At the PBE level, Sr$_4$Sb$_2$O (#139) (on the lattice of Sr4As2O) shows a shear modulus (VRH average) of 31.63 GPa, a Young's modulus E in the Hill approximation of 81.37 GPa, a C$_{11}$ of 119.4 GPa, a C$_{12}$ of 32.29 GPa and a C$_{13}$ of 37.00 GPa.

According to WC, Ca3In (Fm-3m) (-2% biaxial strain in the (001) plane) has an electronic density of states near the Fermi level (within about 0.2 eV) of 0.680 states/eV per atom, a ⟨v$_F$⟩ of 4.043 10⁵ m/s, an E$_{strain}$ of 2.384 meV per atom and an average of the two in-plane principal stresses (tension taken as positive) of -0.565 GPa.

According to Stillinger-Weber (force field), HgCdTe$_2$ (#115) has a minimum optical phonon frequency ω$_{min}$ at the Γ point (imaginary modes negative) of 63.94 cm^-1.

At the MS2 level, Mo$_3$NbS$_8$ (#25) shows an electronic density of states near the Fermi level (within about 0.4 eV) of 0.226 states/eV per atom.

According to revPBE+D3, SnCdBa$_2$H$_8$ (#99) (-3% biaxial strain in the (001) plane) (remark: doubtful) has an electronic density of states near the Fermi level (within about 0.4 eV) of 0.071 states/eV per atom.

At the LDA level, CSi$_3$ (#156) shows an electronic density of states near the Fermi level (within about 0.2 eV) of 0.227 states/eV per atom and a ⟨v$_F$⟩ of 5.495 10⁵ m/s.

At the r2SCAN level, Ga2NP (Cm) (remark: doubtful: it includes the strain energy of another functional's geometry) shows a formation energy from the elements of -0.3 eV atom⁻¹.

At the PBEsol level, corundum vanadium(III) oxide (at 2 GPa) (remark: doubtful) shows an electronic density of states near the Fermi level (within about 0.2 eV) of 0.308 states/eV per atom and a near-E$_F$ spin polarization of 16.17 %.

According to PET-OMat-S (machine-learned potential), TiHfN$_2$ (#123) (-0.8% uniaxial strain along [110]) (remark: without LO-TO splitting) has a maximum zone-center phonon frequency (no LO-TO splitting) of 556 cm^-1.

At the PBE level, rock salt cadmium telluride (#225) shows a crystal density of 6.991 g/cm^3, an average nearest-neighbor distance of 3.055 angstrom, a cell length a of 6.109 angstrom and an average Te-site bond length (6 nearest neighbors) of 3.055 angstrom. Measurements on CdTe (zincblende, F-43m) find a density of 5.854 g/cm³.

According to PBEsol, Al$_7$GaN$_8$ (#8) (at 5 GPa) has an atomic volume of 10 A^3/atom.

According to WC, SnTaC$_2$ (#186) (at 5 GPa) has an electronic density of states near the Fermi level (within about 0.2 eV) of 0.307 states/eV per atom.